Simulation summary

Task: estimate the SevenNet-l3i5 (machine-learned potential) result for Al4MnPd5 (P4/mmm, No. 123) (remark: not the ground state; doubtful: it relaxed to a cell whose proportions differ from the given one's by over 8%).
Answer: bulk elastic modulus 134 GPa

Task: estimate the MACE-MPA-0 (machine-learned potential) result for MnCoP (P4/nmm).
Answer: bulk elastic modulus 138 GPa

Task: estimate the EAM (force field) result for Ag5Al3 (P3m1).
Answer: bulk elastic modulus 97 GPa

Q: What does PBEsol give for MgIrNiGa (F-43m, No. 216)?
A: The bulk elastic modulus is 172 GPa.

Q: What does PET-OMat-S (machine-learned potential) give for Sc3As2Se (P63/mmc, No. 194)?
A: The bulk elastic modulus is 80 GPa.

Q: What does r2SCAN give for IrGe (P63/mmc)?
A: The bulk elastic modulus is 206 GPa.

Q: What does MACE-MPA-0 (machine-learned potential) give for Re3Si (Fm-3m, No. 225) (at the lattice parameters of Ti3Si)?
A: The bulk elastic modulus is 244 GPa.

Task: estimate the PET-MAD-S 1.6+D3(BJ) (machine-learned potential) result for La2Se2HF (P-6m2, No. 187).
Answer: bulk elastic modulus 77 GPa

Q: What does MACE-MPA-0 (machine-learned potential) give for Zr3Ta5N8 (Amm2, No. 38)?
A: The bulk elastic modulus is 311 GPa.

Task: estimate the r2SCAN result for Fe7Mn (Pmmm, No. 47).
Answer: bulk elastic modulus 155 GPa

Q: What does LDA give for Zr3S (P6322, No. 182)?
A: The bulk elastic modulus is 126 GPa.

Q: What does r2SCAN give for Cu7Sn (Fm-3m, No. 225)?
A: The bulk elastic modulus is 143 GPa.

Q: What does r2SCAN+rVV10 give for Bi2Sb2Te3 (R-3m, No. 166)?
A: The bulk elastic modulus is 36 GPa.

Task: estimate the SevenNet-0 (machine-learned potential) result for Zn2Ni12CuAg (Cmmm, No. 65).
Answer: bulk elastic modulus 179 GPa

Q: What does PBEsol give for cesium hexabromoplatinate (Cs2PtBr6) (Fm-3m, No. 225) (at the lattice parameters of Cs2NpBr6)?
A: The bulk elastic modulus is 5 GPa.

Q: What does MACE-MPA-0 (machine-learned potential) give for YTaN2O (Pmc21, No. 26)?
A: The bulk elastic modulus is 120 GPa.

Task: estimate the SevenNet-0 (machine-learned potential) result for V2Mo (P63/mmc).
Answer: bulk elastic modulus 219 GPa

Task: estimate the r2SCAN result for HfTi2B4 (Immm).
Answer: bulk elastic modulus 231 GPa

Task: estimate the rVV10 result for C30H12S4 (P-1, No. 2).
Answer: bulk elastic modulus 12 GPa

Task: estimate the PET-OMat-S (machine-learned potential) result for Sc4C3P (R-3m, No. 166).
Answer: bulk elastic modulus 124 GPa

Q: What does PET-MAD-S 1.6 (machine-learned potential) give for BaAu (Pm-3m, No. 221)?
A: The bulk elastic modulus is 42 GPa.

Task: estimate the PET-OMAD-S (machine-learned potential) result for YAg2Pb2 (I4/mmm, No. 139).
Answer: bulk elastic modulus 64 GPa

Q: What does PBEsol give for Nb4Al3 (P6/mmm)?
A: The bulk elastic modulus is 166 GPa.

Task: estimate the PBEsol result for CaTiN2 (Pmmn).
Answer: bulk elastic modulus 129 GPa

Q: What does SevenNet-l3i5 (machine-learned potential) give for SrTiSb (I4/mmm, No. 139) (remark: doubtful: it relaxed to a cell whose proportions differ from the given one's by over 8%)?
A: The bulk elastic modulus is 39 GPa.

Task: estimate the SG4 result for Pd3Si (Pm-3m, No. 221).
Answer: bulk elastic modulus 212 GPa

Q: What does PBEsol give for CsKOsO4 (I-4, No. 82) (at the lattice parameters of CsRbOsO4)?
A: The bulk elastic modulus is 13 GPa.

Task: estimate the HSE06 result for YGe3 (Cmcm, No. 63) (under an applied pressure of 2 GPa).
Answer: bulk elastic modulus 89 GPa

Q: What does PET-OMat-S (machine-learned potential) give for LuFeGa5 (P4/mmm)?
A: The bulk elastic modulus is 87 GPa.

Q: What does PET-MAD-S 1.6 (machine-learned potential) give for ordered Mg0.6Hg0.2Zn0.2Te (R3m, No. 160)?
A: The bulk elastic modulus is 38 GPa.

Q: What does r2SCAN+D3(BJ) give for Ca2NiO3Br (P4/nmm)?
A: The bulk elastic modulus is 58 GPa.

Q: What does r2SCAN+rVV10 give for WPtSe2Te2 (P-3m1, No. 164) (remark: doubtful: differences from other cells or methods may come from unequal k-meshes, smearings or other settings)?
A: The bulk elastic modulus is 40 GPa.